Simulation summary

compound & symmetry & case & functional & remark & result & expt. \\
\hline
RuCa₂LiO₆ & I4/m, No. 87 & under uniaxial strain of +0.8% in the [110] direction & DFT-HSE06 & doubtful: the cells may differ in a second way, such as a distortion that only some of them made, so their differences needn't come from the stated change & mean atomic volume 11.0 Å3/atom & - \\
Rb₂TeCl₄I₂ & I4/m, No. 87 & cell parameters taken from Cs₂TeCl₄I₂ & DFT-HSE06 & - & computed E_gap 2.78 eV & - \\
GeSn₆C & R3m, No. 160 & - & MS0 & - & near-Fermi-level density of states (DOS, window half-width ≈ 0.2 eV) 0.288 states/eV per atom & - \\
NbTaSr₄N₂O₆ & Amm2, No. 38 & - & DD-PBE0 & - & threshold energy for strong absorption (10 per micrometer) 4.050 eV; R at 589 nm 18.77 %; index of refraction at 589 nm 2.495; imaginary part of the refractive index at 589 nm 0.264; index of refraction at 193 nm 2.155; imaginary part of the refractive index at 193 nm 1.264 & - \\
K₂Na₄I₅Cl & C2/m, No. 12 & - & SevenNet-l3i5 (machine-learned potential) & - & modulus of rigidity (Hill average) 5.63 GPa; E_VRH 14.79 GPa; Poisson's ratio (Voigt–Reuss–Hill average) 0.312; speed of sound (longitudinal, polycrystalline) 2.550 km/s; speed of sound (shear waves, polycrystal) 1.332 km/s; Debye temperature derived from elastic moduli 133.6 K & - \\
Ta₄Li₃CsS₁₂ & Im3̄, No. 204 & - & DFT-PBEsol & - & E_f -1.01 eV/atom & - \\
Mo₂WTe₆ & P6̄m2, No. 187 & - & PBEsol+DMFT & - & largest persistent d-electron local moment in the paramagnet 0.000 Bohr magnetons; maximum instantaneous local moment of a d shell 1.786 Bohr magnetons & - \\
Zn₂AgPt₃ & P4/mmm, No. 123 & - & MS2 & - & near-Fermi-level density of states (DOS, window half-width ≈ 0.2 eV) 0.293 states/eV per atom & - \\
Pd2CuIn & P4/mmm & -1% biaxial strain in the (110) plane & PET-OMat-S (machine-learned potential) & - & strain energy per atom 2.059 meV atom⁻¹; mean in-plane stress (negative in compression) -2.100 GPa & - \\
Hg₂PdK₂Cl₈ & C2/m, No. 12 & +3% (100) biaxial strain & DFT-HSE06 & - & mean atomic volume 30.9 Å3/atom & - \\
TlFe₂O₃ & Cmcm, No. 63 & - & DFT-PBEsol & - & near-Fermi-level density of states (DOS, window half-width ≈ 0.4 eV) 0.599 states/eV per atom; spin polarisation in the vicinity of the Fermi level -95.35 %; maximum site-projected spin moment 2.280 Bohr magnetons & - \\
Rh₂USi₂ & P4/nmm, No. 129 & - & DFT (LDA) & - & magnetization M 0.18 μ_B/atom & - \\
Cd₃HgSe₂Te₂ & R3m, No. 160 & - & DFT-HSE06 & - & mean atomic volume 32.2 Å3/atom & - \\
Ruddlesden-Popper SnBa₂O₄ & - & - & DFT-PBEsol & - & B0 110 GPa & - \\
SiC & P4̄m2, No. 115 & +1% equibiaxial strain in (001), other strain components zero & BLYP & - & computed E_gap 0.00 eV & unstrained SiC (phase not stated): band gap 3.0 eV (indirect) \\
ScBaB₂O₆ & R3̄, No. 148 & under uniaxial strain of +2% in the [11̄00] direction, other dimensions fixed & DFT-r2SCAN & doubtful: the cell may not be fully relaxed & shortest Ba–neighbor distance in the first coordination shell 2.952 Å & - \\